Computed values

We ran r2SCAN+rVV10//rev-vdW-DF2 on the reaction Ni(iPr-dad)2(g) + 5 CH3OH(g) → Ni(s) + 4 HCN(g) + 5 CO(g) + 12 CH4(g) (iPr-dad: 1,4-diisopropyl-1,4-diazabutadiene) (remark: this method missed its lab check, putting depositions too far uphill) and found that its ΔE<sub>rxn</sub> (electronic) is 5.42 eV, its thermodynamic driving force as ΔG of reaction at 200 °C, each gas at 1 bar is -6.77 eV, its thermodynamic driving force as ΔG of reaction at 300 °C, each gas at 1 bar is -8.99 eV and its thermodynamic driving force as ΔG of reaction at 400 °C, each gas at 1 bar is -11.18 eV. When the reaction Si-H* + VO(OiPr)3 → Si-VO(OiPr)2* + iPrOH (ligand exchange on a hydrogen-ended surface) on H-saturated Si(100)-(2×1) dimer surface, one H per dimer atom (in-plane supercell area 1.18 nm²) is calculated with RPBE//r2SCAN+rVV10 (remark: not checked against measurements), the adsorption energy before reaction (negative if bound) is 0.41 eV, the energy of the separated products relative to the separated reactants is 1.05 eV, the E(separated products, best site found) − E(separated reactants) is 0.90 eV, the product-complex energy relative to the separated reactants (products adsorbed, not yet desorbed) is 2.04 eV and the desorption energy of the volatile product is -1.00 eV.